First-principles data

* OH/H-terminated Si(100)-(2×1) (one of each per dimer, all OH on the same side of the dimer row), reaction O-H* + O-GaMe2* → (O)2GaMe* + CH4 (later ligand exchange; following O-H* + GaMe3 → O-GaMe2* + CH4; the grafted Ga is bonded to one O and one OH of the surface), cell area 1.18 nm²: HSE06-D3(BJ)//r2SCAN+rVV10 with a ωB97M-V cluster correction (remark: r2SCAN+rVV10 missed its lab check on barriers) activation energy 1.27 eV, E(TS) − E(adsorbed products) 1.55 eV
* rutile SnO2 (P42/mnm), indium-indium pair (In_Sn–In_Sn), energetically preferred configuration in each charge state: HSEsol (remark: the supercell may bias an open shell's anisotropy; not checked against measurements) P_min (q = -1, EF at VBM), lowest principal value of the elastic dipole tensor Pij (P > 0 for expansion) 8.0 eV, median eigenvalue of Pij for q = -1 and EF = Ev (positive = lattice expansion) 14.8 eV, largest principal value of the elastic dipole tensor in charge state -1 with the Fermi level at the VBM (positive for lattice expansion) 17.0 eV
* freestanding Hf0.5Zr0.5O2 membrane with (100) faces and 8 cation layers, derived from the tetragonal P42/nmc polymorph, Miller indices referred to a 3.6 × 3.6 × 5.2 Å cell, alternating Hf and Zr planes, 1 O adsorbed as peroxide per 37 Å² cell on each surface: r2SCAN+rVV10 (remark: not checked against measurements; it may have no barrier to the lower form; only metastable) interlayer spacing between cation layers 7 and 8 (numbered from the surface with the higher vacuum level) 1.443 Å
* gaseous Cu(nacnac)(PF3)⁻, doublet, anion of: (N,N'-dimethyl-2,4-pentanediiminato)(trifluorophosphine)copper: ωB97X-D3(BJ) center-to-ligand Cu-N separation 1.988 Å, interatomic distance d(Cu-P) 2.216 Å, N-Cu-N bond angle 98 deg, N-Cu-P bond angle (min.) 130 deg, largest N–Cu–P bond angle 132 deg
* α-cristobalite SiO2(101) with 4.9 single silanols per nm², band of the Si-O stretch of OH bonded to Si (the higher in wavenumber of 2 such; one mode per cell) at the reacting site after the step O-H* + Hf(MeCp)2Me(OMe) → O-Hf(MeCp)Me(OMe)* + MeCpH, 1.6 nm² cell: DFT (PBEsol) (remark: not checked against measurements; the product may have lower forms) IR intensity per cell with the field normal to the surface 46 km/mol
* hydroxylated m-HfO2(-111) with 2.3 terminal and 2.3 bridging OH groups per nm², band of the Hf-O stretch of OH bonded to two Hf (mixed with the bend of OH bonded to two Hf; the higher in wavenumber of 2 such; one mode per cell) at the reacting site before the step O-HfCl3* + H2O → O-HfCl2(OH)* + HCl (earlier: HfCl4 binds at O-H and loses Cl as HCl), 1.3 nm² surface cell: r2SCAN+rVV10 (remark: such values missed their lab check in r2SCAN+rVV10; less sure, as it couples to atoms that were held) ν̃_harm 605 cm⁻¹
* hydrogenated amorphous silicon (a-Si:H) containing 10% hydrogen (H12Si108 supercell), reaction Si-Si + HCl → Si-Cl + H-Si of one molecule with one Si-Si bond, cleaving one typical 2.41 Å bond, attacked Si 4-fold and leaving Si 4-fold coordinated by Si, angles to the bond at the leaving atom 90°, 107° and 118°: rev-vdW-DF2 on r2SCAN+rVV10 geometries (remark: barely checked against measurements; a learned potential made the glass; other bonds change too; probably about 0.2 eV too low, to judge by coupled cluster on molecules; the highest of 2 saddles) activation energy relative to the molecule's lowest-energy state next to the bond 0.12 eV
* β-Si3N4, silicon-oxygen pair (Si_N–O_N), charge -1, spin 1/2, on the N site with 3 Si at a mean 1.74 Å and the N site with 3 Si at a mean 1.74 Å, about C1 symmetry, nucleus: Si with 3 N at 1.74 to 1.78 Å and 1 Si at 2.19 Å, 4.72 Å from the atom with the most spin: r2SCAN on HSE06 geometries site spin magnetisation (Voronoi-cell integration) 0.127 electrons
* amorphous In-Ga mixed oxide with a molar In-to-Ga ratio of 1:5, Ga atom (bonded to 4 O; 3.80 Å from the defect) at an O vacancy (charge 0; the missing O was bonded to 3 Ga; nearest metals Ga at 1.4 Å, Ga at 1.8 Å, Ga at 2.2 Å, Ga at 3.4 Å and Ga at 3.4 Å): r2SCAN meta-GGA (remark: such values missed their lab check; a learned potential made the glass) ⁷¹Ga quadrupolar coupling constant C_Q 28.7 MHz, electric field gradient asymmetry parameter 0.69
* bare Rh(111) surface, surface Rh atom (bonded to H and 9 Rh, and to Al of the adsorbate; 0.1 Å above the adsorbate-free surface's top heavy atom; one of 3 alike) beside intact adsorbed AlH3(NMe3), surface coverage 1.01 nm⁻²: r2SCAN ΔSCF on r2SCAN+rVV10 geometries (remark: its lab check passed, but had no case like this; partly dissociated, with a bond stretched by over 18%) Rh 3d5/2 core-level binding energy (CLBE, Fermi-level reference, aligned to one measured peak) 307.30 eV, XPS chemical shift of Rh 3d5/2 from the substrate component 0.08 eV, Rh 3d5/2 BE shift from the substrate line (initial-state part only) -0.23 eV, core-hole screening contribution to the Rh 3d5/2 BE shift relative to the substrate signal 0.31 eV
* the aqueous oxidation of the Si-C bond of Si(OH)F2-CH2SiH3 (a cluster model of SiC or SiCO) by H2O2, 3 further explicit waters, etchant at 1 mol/L, multistep oxidation: ωB97M-V/SMD//B3LYP-D4 (remark: this method missed its lab check; probably too high, as this functional overestimates saddles with a long O-O bond) relative free energy of the second TS (reference: separated reactants), C–O bond forming as the Si–C and O–O bonds break, with transfer of H, 25 °C 135.3 kJ/mol
* clean α-Al2O3(0001) surface, band of the rock of CH3 bonded to Si (mixed with the antisymmetric Si-C stretch of CH3 bonded to Si; the 3rd highest in wavenumber of 4 such; one mode per cell) at the reacting site after the step SiMe3Cl → SiMe3* + Cl*, 1.4 nm² surface cell: rev-vdW-DF2 (remark: such values missed their lab check in r2SCAN+rVV10; other bonds also changed, which the equation doesn't show; the product may have lower forms) ν̃_harm 733 cm⁻¹
* amorphous In-Zn mixed oxide with a molar In-to-Zn ratio of 2:1, O atom (bonded to 2 In and 1 Zn at 1.88 to 2.13 Å), quenched, defect-free, sample ID 6: r2SCAN with semicore states (remark: such values missed their lab check; a learned potential made the glass) ¹⁷O quadrupolar coupling constant C_Q 5.71 MHz
* beta-Ga2O3, zirconium-aluminum pair (Zr_Ga–Al_Ga), charge state +1, at the Ga site coordinated by 6 O at 1.94–2.07 Å: r2SCAN meta-GGA avg. Bader charge (2 Ga sites, 3.0 Å from defect center) 1.91 e, Bader charge of one O atom 3.2 Å from the defect center -1.40 e, Bader charge of one O atom 3.3 Å from the defect center -1.39 e, avg. Bader charge (2 O sites, 3.4 Å from defect center) -1.31 e, Bader charge of one O atom 3.6 Å from the defect center -1.30 e, Bader charge of one Ga atom 4.1 Å from the defect center 2.00 e
* bare MgO(100), ordered monolayer of the sulfonic acid C10H5F17O3S (R-SO3H → RSO3* + H*, R = 1H,1H,2H,2H-perfluorodecyl, H* on a surface anion), 3.25 molecules per nm², 2 per cell: BEEF-vdW on rev-vdW-DF2 geometries (remark: this kind of calculation missed its lab check; such changes were mostly too negative) Φ_coated − Φ_uncoated (step in E_vac at zero band bending) 1.76 eV
* otherwise bare GaN(10-10), reaction NH3(g) + CH3* → NH2* + CH4(g) (exchange with a surface group; the molecule's H atom bonds to the surface group's C atom, and the rest of the molecule stays on the surface) at a surface In atom next to N, adjacent N-H group, surface supercell of 1.32 nm²: rev-vdW-DF2//r2SCAN+rVV10 (remark: not checked against measurements) activation barrier from the adsorbed state 1.55 eV, transition state energy with respect to the isolated reactants 0.08 eV, reverse activation barrier measured from the adsorbed final state 0.95 eV
* uncovered (111) face of CoSi2 with a terminal silicon–cobalt–silicon trilayer, surface Si atom (bonded to 2 Co, and to 2 O of the adsorbate; 1.1 Å above the adsorbate-free surface's top heavy atom) beside reacted RuO4 (split into O3Ru (on Co and Si) and O (on Co and Si)), surface coverage 0.91 nm⁻²: r2SCAN ΔSCF on r2SCAN+rVV10 geometries (remark: its lab check passed, but had no case like this; other products may be lower) Si 2p3/2 core-level binding energy (CLBE, Fermi-level reference, aligned to one measured peak) 99.95 eV, XPS chemical shift of Si 2p3/2 from the substrate component 0.56 eV, Si 2p3/2 BE shift from the substrate line (initial-state part only) 0.10 eV, core-hole screening contribution to the Si 2p3/2 BE shift relative to the substrate signal 0.46 eV
* amorphous In-Ga mixed oxide with a molar In-to-Ga ratio of 1:2, O atom (neighbours Ga at 1.82 Å (which has 4 O), Ga at 1.87 Å (4 O), In at 2.15 Å (5 O); 2.58 Å from the defect) at an O vacancy holding one H (charge +1; as H on metal; the missing O was bonded to 2 In and 2 Ga; nearest metals Ga at 1.9 Å, In at 2.1 Å, In at 2.3 Å, Ga at 2.5 Å and Ga at 3.7 Å): LAK on r2SCAN geometries (remark: such values missed their lab check; a learned potential made the glass; the structure isn't a minimum in HSE06) ¹⁷O quadrupolar coupling constant C_Q 5.22 MHz, electric field gradient asymmetry parameter 0.38
* amorphous In-Ga mixed oxide with a molar In-to-Ga ratio of 1:1, O atom (bonded to 1 In and 2 Ga at 1.88 to 2.27 Å), quenched, defect-free, sample ID 7: LAK on r2SCAN geometries (remark: such values missed their lab check; a learned potential made the glass) ¹⁷O quadrupolar coupling constant C_Q 6.29 MHz
* C54-type TiSi2(001), clean and reconstructed, after N adsorption at 0.6 nm⁻², reaction 1/2 N2(g) → N(surface), 1.57 nm² supercell: rev-vdW-DF2//r2SCAN+rVV10 (remark: not checked against measurements; a rebuilt layer, which a real surface needn't reach) avg. reaction energy, zero to current coverage -1.48 eV
* a 3-atom Zn cluster on 4H-SiC(0001), with one H on each top Si atom, unreacted with the surface: rev-vdW-DF2 (remark: the same calculation in r2SCAN+rVV10 missed its lab check; the heaped form may be barely stable, or a saddle) energy change on going from the flat-lying to the heaped or upright form 0.14 eV
* monolayer H-WTe2 on a polar monolayer of α-In2Se3-type Ga2S3, 1×1 on 1×1 cells, the polar layer strained to fit, the polar layer's dipole towards H-WTe2, which lies on its fourfold side: optB86b-vdW (remark: not checked against measurements) calculated VBM–CBM gap 1.15 eV
* FE Hf0.5Zr0.5O2(111) (Pca2_1) between (111)-oriented platinum plates with no voltage across them, 6 cation planes thick, ordered alloy, fcc Pt strained to fit the film, abrupt single-domain model, polarization counted from cubic fluorite, with Nb in place of all the outermost cations and 1/2 O added for each outermost cation at its top interface, polarized away from the top interface, planes counted from the interface that the polarization points away from: r2SCAN+rVV10 (remark: not checked against measurements; an electrode reconstructed) layer-resolved density of states at EF for cation layer 1 0.054 per eV per cation, layer-resolved density of states at EF for cation layer 2 0.0018 per eV per cation, layer-resolved density of states at EF for cation layer 3 8.8e-05 per eV per cation, layer-resolved density of states at EF for cation layer 4 0.00016 per eV per cation, layer-resolved density of states at EF for cation layer 5 0.0032 per eV per cation, layer-resolved density of states at EF for cation layer 6 0.044 per eV per cation
* reaction Ni(CH2CHCH2)Cp(g) + 1/3 HCHO(g) → Ni(s) + 5/3 CpH(g) + 1/3 H2O(g): optB88-vdW//rev-vdW-DF2 (remark: this method missed its lab check, putting depositions too far uphill) reaction energy (electronic) -0.60 eV, reaction free energy at 200 °C with each gas at 1 bar -1.04 eV, reaction free energy at 300 °C with each gas at 1 bar -1.12 eV, reaction free energy at 400 °C with each gas at 1 bar -1.21 eV
* Al (Fm-3m), single B-step kink (close-packed step, triangular microfacet) on (111), non-reconstructed (13 15 7) vicinal slab, 9.9 Å kink separation, 8.2 Å terrace width, mean for 9-coordinate aluminum atoms counting bonds up to 3.41 Å: DFT (PBEsol) outward relaxation perpendicular to the vicinal surface relative to the bulk-terminated position 0.00 Å, average relative bond-length change Δd/d_bulk -0.6 %
* cubic GaAs, manganese-for-gallium substitution (Mn_Ga), charge 0, spin 2, about C3v symmetry, nucleus: Ga with 4 As at 2.45 to 2.46 Å, 4.0 Å from the atom with the most spin, mean of 3 alike: HSE06 hybrid DFT site spin magnetisation (Voronoi-cell integration) 0.002 electrons, site-projected net spin of s character (PAW sphere) 0.004 electrons, atomic p spin population ρp (PAW sphere) -0.003 electrons, d-orbital spin population in the atom's PAW sphere -0.002 electrons
* gaseous GaF2Cl, name: chlorodifluorogallium: binary-encounter-Bethe (BEB) theory on G0W0 levels//ωB97X-D3(BJ) (remark: not checked against measurements) electron-impact total ionization cross section (TICS) at 15 eV 0.317 Å², electron-impact total ionization cross section (TICS) at 20 eV 1.84 Å², electron-impact total ionization cross section (TICS) at 30 eV 4.25 Å², electron-impact total ionization cross section (TICS) at 50 eV 6.68 Å², electron-impact total ionization cross section (TICS) at 70 eV 7.56 Å², electron-impact total ionization cross section (TICS) at 100 eV 7.84 Å²
* monoclinic ZrO2 (P21/c), Cl on O's site next to a vacancy of O, charge -1, on the O site with 3 Zr at 2.05 to 2.16 Å: r2SCAN meta-GGA Bader charge of one Zr atom 1.9 Å from the defect center 1.85 e, Bader charge of one O atom 2.5 Å from the defect center -1.34 e, Bader charge of one Zr atom 2.6 Å from the defect center 2.32 e, Bader charge of one O atom 2.7 Å from the defect center -1.36 e, avg. Bader charge (2 O sites, 2.8 Å from defect center) -1.33 e, Bader charge of one Zr atom 2.9 Å from the defect center 2.15 e
* amorphous Al2O3 film on amorphous SiO2, Si atom (bonded to 4 O at 1.60 to 1.64 Å; 3.1 Å from the defect's centre; 4.9 Å into the amorphous SiO2 from the interface) at an O vacancy (charge +2; 3.1 Å into the amorphous SiO2 from the interface) in a stack: r2SCAN ΔSCF on HSE06 geometries (remark: atoms' shifts narrowly missed their lab check; one small model of the interface; atoms move off their sites; the frozen core made Si's shifts 12% too large in test molecules; not converged with the cell's size) Si 2p core-level shift with respect to the mean binding energy in the interior of a-SiO2 without the defect 1.01 eV
* amorphous Ga-Zn mixed oxide with a molar Ga-to-Zn ratio of 2:1, Ga atom (bonded to 4 O; 2.37 Å from the defect) at interstitial H (charge +1; as a hydroxyl; nearest metals Ga at 2.4 Å, Zn at 2.5 Å, Ga at 2.5 Å, Ga at 2.6 Å and Zn at 3.3 Å): r2SCAN meta-GGA (remark: not checked against measurements; a learned potential made the glass; without the cell's charged background, about 0.2 eV higher per unit of positive charge; with the core hole its sign may differ) initial-state chemical shift of the Ga 1s binding energy from its mean in the defect-free film 0.35 eV, initial-state gallium 1s core-electron binding energy minus that of the same atom without the defect 0.61 eV
* gaseous Y(OMe)2, name: dimethoxoyttrium: binary-encounter-Bethe (BEB) theory on G0W0 levels//ωB97X-D3(BJ) (remark: not checked against measurements) electron-impact total ionization cross section (TICS) at 50 eV 14.9 Å², electron-impact total ionization cross section (TICS) at 70 eV 15.5 Å², electron-impact total ionization cross section (TICS) at 100 eV 15.1 Å², electron-impact total ionization cross section (TICS) at 200 eV 12.0 Å², electron-impact total ionization cross section (TICS) at 500 eV 7.11 Å², electron-impact total ionization cross section (TICS) at 1000 eV 4.33 Å²
* O vacancy holding one H in amorphous In-Sc oxide (In:Sc = 5:1), averaged over sites, Fermi level at EC, chemical potentials from ½O2 and ½H2: HISS (remark: a learned potential made the glass; not checked against measurements; some of its traps are shallow in r2SCAN, and may ionise in a larger cell; at some sites another trap is over 1 eV lower) energy required to form the defect in charge state -1 4.92 eV